{"formula": "Fm-3m Al(100) on C2/m Y2Si2O7(110)", "xc": "r²SCAN+rVV10 with HSE06 band edges", "remark": "this method failed a lab check: a barrier's change between two metals on one substrate", "φBn [eV]": 1.62, "φBp [eV]": 4.99}